Simulation summary

## a free-standing (001) film of 6 cation layers cut from monoclinic (P21/c) Hf0.5Zr0.5O2, Hf and Zr in alternate planes, 2×1 cell, bare, doped with 1 Ce for Hf per 53 Å² cell, dopants in the outermost cation layer at the face with the lower vacuum level before doping
r2SCAN+rVV10 results
remark: not checked against measurements
site-averaged cerium effective coordination number: 4.3
mean cerium bond length ⟨d⟩: 2.180 angstrom
average net Bader charge per Ce atom: 2.35 e
avg. bond-vector change (far from dopants): 0.00 angstrom